Simulation summary

The (110) surface of NiCuSe2S2 in P2/m (8.7 Å slab) was studied in PBE, where its work function equals 4.9 eV. Experimentally, SiO2 (amorphous) has an ionisation energy of 9.4 eV. The (001) surface of stishovite (SiO2) in P42/mnm (4.0 Å film) was studied in HSE06@PBE, where its ionization potential equals 8.3 eV. Within r2SCAN, a (110) slab of aluminum arsenide (AlAs) (about 14 Å thick, with phosphorus in place of the outermost arsenic) is found to have an electron affinity of 4.4 eV. Within PBEsol, Fe_Co in CoCuSi4 in R-3m (1/4 substitution) is found to have a substitution energy of 0.1 eV. Within r2SCAN, Ti2Fe3Ga in P63/mmc (remark: doubtful) is found to have a net moment of 0.6 μB per atom. Within PET-OMat-S (machine-learned potential), Va_Ta (q = 0) in TaTi3N4 in P-3m1 (32-atom supercell, elemental reference states) is found to have a defect formation energy of 2.2 eV. Experiment gives undoped AlN (P63mc) a band gap of 6.3 eV (direct). Within mBJ, Sn_Al in aluminum nitride (AlN) (1/24 substitution) is found to have a theoretical widest gap near the Fermi level of 3.794 eV and a theoretical gap between filled and empty levels of 0.275 eV. Sb_Ti (site 2 of 2) in ordered Hf0.2Ti0.8Se2 in P-3m1 (1/12 substitution) was studied in PBE, where its density of states within about 0.4 eV of the Fermi level equals 0.303 states/eV per atom. The (001) surface of beta-tin Si in I41/amd (6.6 Å film) was studied in PBEsol, where its density of states within about 0.4 eV of the Fermi level equals 0.396 states/eV per atom. Within PBE, a sheet of HfTe5 in Cmcm (2 layers) is found to have a work function of 4.5 eV. Within PBEsol, scandium trialuminide (ScAl3) in P4/mmm (with -1.5% equibiaxial strain applied parallel to (001)) is found to have a density of states within about 0.4 eV of the Fermi level of 0.327 states/eV per atom. Measurements on TiO2 (rutile, P42/mnm) find an electron affinity of 4 eV (single crystal, derived from Au barrier height, assuming effective mass 9 m0, Au Schottky barrier). Within RPBE, the (110) surface of rutile (titanium dioxide) (13.1 Å slab) is found to have an electron affinity of 5.0 eV.